Calculated properties

SrRhPdSi₂ (I4̄m2, no. 119); r2SCAN; Re εr at 633 nm wavelength: -4.3; imaginary permittivity ε″ at 633 nm: 9.8
Fe₂RuGe (Pmmm, no. 47); r2SCAN; Re εr at 633 nm wavelength: 3.6; imaginary permittivity ε″ at 633 nm: 27
Hf₃RuAl₃Ge₂ (P6̄2m, no. 189); r2SCAN; Re εr at 633 nm wavelength: 9.6; imaginary permittivity ε″ at 633 nm: 27
HgTl2S (R3m); r2SCAN+rVV10; Re εr at 633 nm wavelength: 16; imaginary permittivity ε″ at 633 nm: 15
V2Ni3B2 (Cmmm); r2SCAN; Re εr at 633 nm wavelength: -3.1; imaginary permittivity ε″ at 633 nm: 24
CaMg₂Al (Cmcm, no. 63); r2SCAN; Re εr at 633 nm wavelength: -17; imaginary permittivity ε″ at 633 nm: 26
VW₂Al (Ama2, no. 40); r2SCAN; Re εr at 633 nm wavelength: 5.1; imaginary permittivity ε″ at 633 nm: 29
AuAsTe₄ (C2/m, no. 12); r2SCAN+rVV10; Re εr at 633 nm wavelength: -28; imaginary permittivity ε″ at 633 nm: 11
SrIn (Pmma, no. 51); r2SCAN; Re εr at 633 nm wavelength: -2.5; imaginary permittivity ε″ at 633 nm: 15
half-Heusler VFeSb; r2SCAN; Re εr at 633 nm wavelength: 14; imaginary permittivity ε″ at 633 nm: 14
Ba₃Cu₂Zn (P4/mmm, no. 123); r2SCAN; Re εr at 633 nm wavelength: 0.16; imaginary permittivity ε″ at 633 nm: 6.0
Ca₃CuIn₃Sn₂ (P6̄2m, no. 189); r2SCAN; Re εr at 633 nm wavelength: -8.9; imaginary permittivity ε″ at 633 nm: 29
Zr₅Ge₄ (P6₃/mcm, no. 193); r2SCAN; Re εr at 633 nm wavelength: 5.8; imaginary permittivity ε″ at 633 nm: 22
Ac₄Rh₃ (C2/m, no. 12); r2SCAN; Re εr at 633 nm wavelength: 6.2; imaginary permittivity ε″ at 633 nm: 19
Mg2Pd3Pt4 (C2/m); r2SCAN; Re εr at 633 nm wavelength: -11; imaginary permittivity ε″ at 633 nm: 28
Ba₂CuGa₃Sn₄ (P4̄m2, no. 115); r2SCAN; Re εr at 633 nm wavelength: -0.81; imaginary permittivity ε″ at 633 nm: 25